Calculated properties

Fe 6-atom cluster supported on TiN(111) with a complete O layer occupying the next layer of N sites, not reacted with the substrate
functional: RPBE
remark: the same calculation in r2SCAN+rVV10 missed its lab check; an idealized termination
flat-lying to heaped or upright conversion energy: -0.75 eV

amorphous In-Ga-O with In:Ga = 1:2, O atom (bonded to 2 In and 1 Ga; 2.18 Å from the defect) at an O vacancy with one H 4.3 Å away (charge +1; as H on metal; the missing O was bonded to 1 In and 2 Ga; the metals nearest to the vacant site are Ga at 1.9 Å, In at 2.0 Å, Ga at 2.3 Å, In at 2.9 Å and Ga at 3.5 Å)
functional: HSE06 on r2SCAN geometries
remark: such values missed their lab check; a learned potential made the glass
C_Q(¹⁷O): 5.67 MHz

a Ge vacancy near the interface of GeO2 on Ge(001), 0.9 Å into the Ge from interface 1, at a site bonded to 2 Ge + 2 O, Fermi level at the VBM of Ge, against Ge
functional: HISS
remark: one site in one model; includes a wider rearrangement of the stack; the carrier is trapped on other atoms nearby; not converged with the cell's size; not checked against measurements
formation energy of the -1 charge state: 3.05 eV

ScF$_{3}$(100) (5-fold-coordinated site), ligand transfer F* + SiCl4 → Cl* + SiFCl3, which hands Cl to a top Sc atom (originally bonded to 5 F), surface unit cell of 1.62 nm²
functional: RPBE//r2SCAN+rVV10
remark: not checked against measurements
energy of the most stable bound state found, relative to the separated reactants: -0.27 eV
ΔE (most strongly bound state found → separated products): 0.13 eV

silanol-terminated SiO$_{2}$ (α-cristobalite, (101) face) with 4.9 single ≡Si–OH sites per nm², O atom (in C9H17N2O3Zr; bonded to O and C; accepting an H bond from O) of the adsorbed product of the step O-Zr(C5H5)(NMe2)2* + O3 → O-Zr(C5H5)(NMe2)(NMeCH2-OOOH)* (earlier: ZrCp(NMe2)3 binds at O-H and loses NMe2 as HNMe2), adsorbed at a surface density of 0.61 × 10¹⁴ per cm²
functional: PBEsol ΔSCF on r2SCAN+rVV10 geometries
remark: not checked against measurements; the product may have lower forms; less sure, as electrons probably drifted into a level that the hole pulls down
O 1s binding energy shift relative to O bonded to O in gas-phase O$_{3}$: -2.59 eV

V (Im-3m, #229), F$_{i}$ migration
functional: PBEsol + harmonic transition-state theory on rescaled r2SCAN geometries and vibrations
remark: not checked against measurements; run without spin, though r2SCAN would give the crystal moments
log₁₀ D (D in m²/s) at 100 °C: -16.1
log₁₀ D (D in m²/s) at 400 °C: -12.1
log₁₀ D (D in m²/s) at 800 °C: -10.3
diffusion E$_{a}$ (local Arrhenius slope, 400 °C): 0.67 eV
common logarithm of the diffusion frequency factor D₀ in m²/s at 400 °C: -7.1

Si$_{3}$H$_{8}$* dissociation to SiH$_{3}$SiH$_{2}$SiH$_{2}$* + H* on the (100) face of Ni-terminated δ-Ni$_{2}$Si, axes chosen so that b < a < c, carrying 5.7 Cl per nm², 1.05 nm² surface supercell
functional: optB88-vdW//rev-vdW-DF2
remark: not checked against measurements; an adsorbed state may be short-lived; it may split as it lands; an adsorbate has partly split
ΔE$_{r}$ (each adsorbed species calculated separately): -0.46 eV

gaseous Sn(CH3CH2O)(CH3)3
functional: ωB97X-D3(BJ)
electric dipole magnitude: 1.93 D

the reactant complex of the gas-phase oxidative addition PtCl2(CO) + SiHCl3 → PtH(SiCl3)Cl2(CO), singlet
functional: PW6B95-D3(BJ)//ωB97X-D3(BJ)
remark: not checked against measurements
relative enthalpy ΔH at 298 K (isolated reactants taken as zero): -71.6 kJ mol⁻¹

short-circuited Rh(111)/Hf$_{0.5}$Zr$_{0.5}$O$_{2}$(111)/Rh(111) capacitor with the film in the ferroelectric Pca2_1 phase, 6 cation planes thick, ordered alloy, fcc Rh strained to fit the film, abrupt single-domain model, polarization counted from cubic fluorite, with 1/2 O removed for each outermost cation at its top interface, polarized away from the top interface, at the interface that the polarization points toward
functional: r2SCAN+rVV10
remark: not checked against measurements
interfacial O–Rh contact density (O in the film, Rh in the electrode): 6.6 per nm²
minimum O(film)–Rh(electrode) interatomic distance d$_{min}$: 2.01 Å
average O(film)–Rh(electrode) bond length: 2.06 Å
interfacial Zr–Rh contact density (Zr in the film, Rh in the electrode): 17.7 per nm²
minimum Zr(film)–Rh(electrode) interatomic distance d$_{min}$: 2.85 Å
average Zr(film)–Rh(electrode) bond length: 3.34 Å

CoSi$_{2}$ (Fm-3m, #225), Sb on Si's site near Si on Co's site
functional: r2SCAN
remark: probably only metastable against splitting into two defects
Ω$_{rel}$ (supercell size: 192 sites): 18.5 Å^3
distance from the point-defect atom to the closest cobalt atom: 2.38 Å
Bader net charge of the antimony atom forming the defect: 0.25 e

substitutional F on the O site in amorphous In-Zn-O (In:Zn = 1:5)
functional: DD-PBE0
remark: a learned potential made the glass; not checked against measurements; the sites that gave a value needn't be typical; some of the neutral vacancies are shallow in r2SCAN, and may ionise in a larger cell
standard deviation over sites of the Fermi level, counted upwards from the conduction band minimum, at which the ion takes two electrons and parts into a neutral O vacancy and a distant ion (charge +1): 0.28 eV

HCOO* on Rh(111) bearing 2.5 pre-adsorbed N,N′-dimethylacetamidinate (Me-amd) ligands per nm², 1.57 nm² cell, Me-amd: N,N'-dimethylacetamidinate
functional: rev-vdW-DF2
closest O(ads)–Rh(surf) contact: 2.15 Å
adsorbate O–C bond length: 1.26 Å
adsorbate C–H bond length: 1.11 Å

aqueous cleavage of the Si-B bond of SiH2(OH)-BH3⁻ (a cluster model of boron-doped silicon) by HF2⁻ with NH4⁺, direct reaction with 1 M pre-associated etchant without forming an adduct, 3 extra explicit solvent waters
functional: r2SCAN-D4/SMD//B3LYP-D4
remark: this method missed its lab check; no saddle was found, so a constrained structure stands in for it
free energy of the second transition state with respect to the isolated reactants, Si–F bond making and Si–B bond breaking, 25 °C: 43.7 kJ mol⁻¹

near-interface H interstitial at HfO$_{2}$ on GaN(0001), 1.1 Å into the amorphous HfO2 from interface 1, the Ga face, (0001), of GaN against HfO2, bonded to 1 O at charge +1, bonded to 1 Ga + 1 Hf at charge -1, Fermi level at the VBM of GaN, against H2 molecules
functional: HISS
remark: one site in one model; the H stays a proton, with its electrons on the stack's own atoms; not checked against measurements
formation energy of the 0 charge state: 2.40 eV

initially clean ZrN(100) after adsorption of 9.5 F atoms per nm², reaction HF(g) → F(surface) + 1/2 H2(g), surface unit cell of 0.84 nm²
functional: r2SCAN+rVV10
remark: not checked against measurements; a rebuilt layer, which a real surface needn't reach; its electronic state is in doubt
average reaction energy from zero to this coverage: -2.14 eV

reaction Al(CH3)* → Al* + CH3* on Al/Rh-terminated RhAl(110) precovered with 4.0 Cl per nm², 1.01 nm² surface supercell
functional: optB88-vdW//rev-vdW-DF2
remark: the same calculation in rev-vdW-DF2 missed its lab check on clean surfaces' barriers; the layer rearranges into a higher form than its reference, and a lower one may exist; an adsorbed state may be short-lived; the barrier may be too high, as the path starts above the reactants' lowest state
activation barrier for the back reaction starting from separately adsorbed products: 0.31 eV

amorphous In-Ga oxide (In:Ga = 2:1), O atom (bonded to 2 In and 2 Ga; 3.05 Å from the defect) at interstitial H (charge -1; as H on metal; nearest metals Ga at 1.8 Å, In at 1.9 Å, Ga at 2.5 Å, Ga at 2.9 Å and Ga at 3.1 Å)
functional: r2SCAN
remark: such values missed their lab check; a learned potential made the glass; usually not the lowest form at this charge
C_Q(¹⁷O): 2.62 MHz
asymmetry parameter η of the electric field gradient tensor: 0.45

w-AlN, substitutional magnesium impurity at the aluminum site complexed with an aluminum-site vacancy (Mg$_{Al}$–V$_{Al}$), charge 0, spin 1, about Cs symmetry, nucleus: N with 3 Al at 1.88 to 1.90 Å, 3.56 Å from the atom with the most spin, mean of 2 alike
functional: PBEsol on HSE06 geometries
remark: the ground state is unsure; may be spin-contaminated
¹⁴N Fermi contact hyperfine constant: 9.60 MHz
dipolar hyperfine coupling T of ¹⁴N (A∥ = A$_{iso}$ + 2T): 15.7 MHz
e²Qq/h (¹⁴N): 4.93 MHz
∫(ρ↑ − ρ↓) dV over the atom's Voronoi cell: 0.708 electrons

monoclinic HfO2 (P21/c), Lu on Hf's site next to interstitial Li, in its lowest form at each charge
functional: HSEsol
remark: not checked against measurements
Ω$_{rel}$ at q = 0: 7.5 Å^3
slope of the defect formation energy versus biaxial strain in the (001) plane (tensile positive) for charge state 0: -130 meV/%
dE_f/dε (uniaxial stress ∥ [100], tensile ε > 0, q = 0): -69 meV/%

exchange reaction Sc(C$_{2}$H$_{5}$)$_{2}$Cl(g) + Zn(C$_{2}$H$_{5}$)$_{2}$(g) → Sc(C$_{2}$H$_{5}$)$_{3}$(g) + Zn(C$_{2}$H$_{5}$)Cl(g)
functional: collision-limit rate theory on CCSD(T)//ωB97X-D3(BJ)
remark: not checked against measurements; no saddle was found, and the real rate may be far lower
log10 of an upper limit on the rate constant (cm³ molecule⁻¹ s⁻¹) at 100 °C in the high-pressure limit: -20.9
log10 of an upper limit on the rate constant (cm³ molecule⁻¹ s⁻¹) at 200 °C in the high-pressure limit: -18.4
log10 of an upper limit on the rate constant (cm³ molecule⁻¹ s⁻¹) at 300 °C in the high-pressure limit: -16.8
log10 of an upper limit on the rate constant (cm³ molecule⁻¹ s⁻¹) at 400 °C in the high-pressure limit: -15.6

CHCCHCHCHC* dissociation to CHCHCHC* and CHC* on the mixed Ni/Si termination of NiSi(010) (b < a < c setting)
functional: optB88-vdW//rev-vdW-DF2
remark: not checked against measurements; the surface itself rearranges
ΔE$_{r}$ (each adsorbed species calculated separately): 0.62 eV

monoclinic HfO2(001) between Ti3AlC(001) electrodes, Ti atom (bonded to 1 O at 2.03 Å, 1 H at 2.06 Å, 1 C at 2.13 Å and 3 Al at 2.71 to 3.05 Å; bonded to the added H; in the electrode's outer plane) at interstitial H (1.8 Å into the monoclinic HfO2(001) from the electrode's outer plane) in a stack
functional: r2SCAN
remark: one small model of the interface; the stack's own moments are left out
net atomic charge of Ti from Bader analysis of the ground state: 1.26 e

anion-substituted WZ GaN ([P] = 4.17% of anions), lowest unconstrained ferroelectric switching pathway identified for 48 f.u., Ga$_{48}$P$_{2}$N$_{46}$ supercell, zero external stress
functional: HSE06 on r2SCAN+rVV10 geometries
calculated band gap (at the transition state): 2.5 eV